Hg6SSe2Te3 (space group P3m1), neutral Se vacancy (site 2 of 2), 36-atom cell by LAK (remark: doubtful) => net spin moment of the cell 0.222 μB, largest spin moment on one atom 0.046 μB
ordered GaSe₀.₇₅S₀.₂₅ (space group No. 156), neutral Ga_{Se} (site 1 of 6), supercell size: 48 atoms by PBE+D3(BJ) (remark: doubtful: the moment doesn't fit the electron count, so bands are partly filled on this k-mesh) => net spin moment of the cell 0.750 μB, largest spin moment on one atom 0.092 μB
GeSi₁₁ (space group No. 25), neutral V_{Si} (site 3 of 7), supercell size: 24 atoms by DFT-LDA (remark: doubtful) => net spin moment of the cell 0.000 μB
CdNaP (space group No. 186), In_{Cd}, substitution level 1/8 by r2SCAN meta-GGA (remark: doubtful: the moment doesn't fit the electron count, so bands are partly filled on this k-mesh) => net spin moment of the cell 0.778 μB, largest spin moment on one atom 0.142 μB
AlAsIn₃P₃ (space group No. 156), Si_{P} (next to 1 Al and 3 In), 16.7% Si substitution by WC (remark: doubtful) => net spin moment of the cell 0.178 μB, largest spin moment on one atom 0.043 μB
KMgP (space group No. 67), Ca_{K}, ε_biaxial = -4.5%, strain plane (110) in the ordered-cell basis, doping level 1/8 by r2SCAN meta-GGA (remark: doubtful) => net spin moment of the cell 0.185 μB, largest spin moment on one atom 0.026 μB
InGaTe2, Zn substituting for Ga in a sheet, 1 in 9 by HSE06@PBE (remark: doubtful) => net spin moment of the cell 0.988 μB
C₂SiZr (space group No. 156), Ta_{Zr} (site 1 of 2), substitution level 1/8 by r2SCAN meta-GGA (remark: doubtful: the moment doesn't fit the electron count, so bands are partly filled on this k-mesh) => net spin moment of the cell 0.884 μB, largest spin moment on one atom 0.115 μB
rock-salt LiCl (space group Fm-3m), Mg substituting for Li, 1 in 27 by DFT-LDA (remark: doubtful: the moment doesn't fit the electron count, so bands are partly filled on this k-mesh) => net spin moment of the cell 0.825 μB, largest spin moment on one atom 0.167 μB
Ge7Si (space group Amm2), neutral H interstitial, 32-atom cell by DFT (PBEsol) (remark: doubtful) => net spin moment of the cell 0.105 μB, largest spin moment on one atom 0.011 μB
InGaN2 (space group P-4m2), neutral In vacancy, 32-atom cell by optB86b-vdW => net spin moment of the cell 3 μB, largest spin moment on one atom 0.424 μB
α-quartz GeO2 (space group P3121), H substituting for O, 1 in 18 by r²SCAN+D3(BJ) => net spin moment of the cell 1 μB, largest spin moment on one atom 0.116 μB
I₆Pb₂Sn (space group No. 164), Te_{I} (site 1 of 3), substitution level 1/24 by DFT-LDA => net spin moment of the cell 0.996 μB, largest spin moment on one atom 0.212 μB
Ge₂HfO₈Si (space group No. 47), Ga_{Ge} (site 1 of 2), substitution level 1/6 by DFT-LDA (remark: doubtful) => net spin moment of the cell 0.000 μB, largest spin moment on one atom 0.000 μB
MnBi2Se2Te2, Ge substituting for Bi in a sheet, 1 in 8 by DFT (PBE) => net spin moment of the cell 19 μB, largest spin moment on one atom 4.122 μB
Sn2TiGeSe8 (space group P-4), In substituting for Sn, 1 in 4 by TASK => net spin moment of the cell 0.997 μB, largest spin moment on one atom 0.076 μB
SiGeN2O (space group P21), As substituting for O, 25% As by SCAN => net spin moment of the cell 1 μB, largest spin moment on one atom 0.392 μB
CdSeTeZn (space group No. 160), Al_{Zn}, 25% Al substitution by DFT-LDA (remark: doubtful) => net spin moment of the cell 0.066 μB, largest spin moment on one atom 0.014 μB
BaHf₂O₆Pb (space group No. 25), neutral V_{Hf}, supercell size: 30 atoms by DFT (PBEsol) => net spin moment of the cell 1.924 μB, largest spin moment on one atom 0.503 μB
HgS₂SeZn₂ (space group No. 156), Ga_{Hg} (next to 1 S and 3 Se), substitution level 1/6 by DFT (PBE) (remark: doubtful: the moment doesn't fit the electron count, so bands are partly filled on this k-mesh) => net spin moment of the cell 0.780 μB, largest spin moment on one atom 0.109 μB
ordered In₀.₅Ga₀.₅P (space group No. 156), neutral V_{In}, supercell size: 36 atoms by DFT (PBEsol) (remark: doubtful) => net spin moment of the cell 0.250 μB, largest spin moment on one atom 0.052 μB
Sc2CSe (space group R3m), neutral Sc vacancy (7-fold site), 28-atom cell by DFT (PBE) => net spin moment of the cell 3 μB, largest spin moment on one atom 0.697 μB
InN₄ScY₂ (space group No. 99), C_{N} (next to 4 In, 1 Sc and 1 Y), substitution level 1/16 by DFT-LDA (remark: doubtful) => net spin moment of the cell 0.480 μB, largest spin moment on one atom 0.079 μB
Li2ZrTeO6 (space group R3), neutral Zr-on-Te antisite, 40-atom cell by mBJ => net spin moment of the cell 2 μB, largest spin moment on one atom 0.529 μB
3R-AgNiO₂ (space group No. 166), Ge_{Ni}, 25% Ge substitution by HSE06 hybrid DFT => net spin moment of the cell 4 μB, largest spin moment on one atom 1.343 μB
kalsilite (AlKO₄Si) (space group No. 173), In_{Si}, substitution level 1/6 by DFT (PBEsol) => net spin moment of the cell 1 μB, largest spin moment on one atom 0.120 μB
NiGa2S4, neutral Ni vacancy in a sheet, 28-atom cell by DFT (PBE) => net spin moment of the cell 4 μB, largest spin moment on one atom 0.902 μB
Ge₂N₈Si₃Sn (space group No. 6), C_{N} (site 2 of 8), 12.5% C substitution by r2SCAN meta-GGA (remark: doubtful) => net spin moment of the cell 0.250 μB, largest spin moment on one atom 0.094 μB
ordered Cd₀.₅Zn₀.₅O (space group No. 156), neutral V_{Cd}, supercell size: 36 atoms by DFT (PBE) (remark: doubtful: the moment doesn't fit the electron count, so bands are partly filled on this k-mesh) => net spin moment of the cell 1.889 μB, largest spin moment on one atom 0.268 μB
ε-InSe (space group P-6m2), I substituting for Se (site 2 of 2), 1 in 16 by DFT-LDA (remark: doubtful: the moment doesn't fit the electron count, so bands are partly filled on this k-mesh) => net spin moment of the cell 0.555 μB, largest spin moment on one atom 0.080 μB
Cd₃SeTe₂ (space group No. 186), neutral V_{Cd} (next to 4 Te), supercell size: 36 atoms by PW91 (remark: doubtful: the moment doesn't fit the electron count, so bands are partly filled on this k-mesh) => net spin moment of the cell 0.558 μB, largest spin moment on one atom 0.050 μB
alpha-Cr₂O₃, neutral Oᵢ, supercell size: 40 atoms by DFT (PBEsol) => net spin moment of the cell 0.000 μB, largest spin moment on one atom 2.110 μB